According to r2SCAN+rVV10, orthorhombic ordered Mg0.5Zn0.5Te in Pmn2_1, No. 31 has an elastic shear modulus of 18 GPa and a Young's modulus of elasticity of 47 GPa.
According to a search for surface states (r2SCAN), lime (CaO) has a calculated band gap narrowing due to unoccupied surface states of 0.57 eV, a calculated energy by which filled surface states extend into the bandgap of 0.13 eV and a calculated energy range of the band gap covered by surface states of 0.70 eV.
According to band alignment in G0W0 (on r2SCAN's bands), tetragonal HgBeS2 (110) in I-42d, No. 122 has an E_vac − E_VBM at the G0W0 level of 7.06 eV and a one-shot GW electron affinity at the most stable facet of 4.23 eV.
At the r2SCAN meta-GGA level, monoclinic CaYF5 (041) in C2/c, No. 15 shows a surface energy of 0.58 J m-2.
According to r2SCAN meta-GGA, monoclinic Ca7V3N9 in P2_1/m, No. 11 has a magnetic moment of 0.00 Bohr magnetons per atom.
According to DFT (PBEsol), a dilute Ge solute in Ti3MoC3 in Cmcm has a heat of solution of germanium on the carbon sublattice of 2.80 eV, an enthalpy of solution of Ge substituting for C at the solubility limit of 3.77 eV and a relaxation volume of Ge on the C site of 11.4 Å³.
According to r2SCAN meta-GGA, Ti6Co5Cu in Immm has an elongation of the crystal's equilibrium form of 1, a flatness of the Wulff polyhedron of 1.01, an average surface energy of the equilibrium crystal shape of 2.20 J m-2, a formation energy of a 5 nm nanoparticle of -0.096 eV atom⁻¹ and a Wadell sphericity of the Wulff polyhedron of 0.92.
According to r2SCAN meta-GGA, orthorhombic Nb5Sn (151) in Cmmm, No. 65 has an electron work function of 4.22 eV.
According to r2SCAN+rVV10, Na6Hf2O7 in C2/c has a formation enthalpy of -2.54 eV atom⁻¹.
At the r2SCAN meta-GGA level, tetragonal Zr4Au3 in I4/mmm, No. 139 shows a cell volume per atom of 20.4 Å^3/atom.
At the HSE06, as a correction to r2SCAN+rVV10 level, the (111) surface of Ca2PbO4 in Pbam shows an E_vac − E_VBM (HSE06) of 5.91 eV and an E_vac − E_C (HSE06) of 3.13 eV.
According to r2SCAN meta-GGA, half-Heusler ThNiSn (100) (spin polarisation off) has a surface energy of 1.29 J m-2.